We ran PW91 on orthorhombic TiO2 (Pca21) (at 7.5 GPa) (remark: doubtful: it includes the strain energy of another functional's geometry) and found that its enthalpy relative to the P21/c phase is 39.56 meV/atom.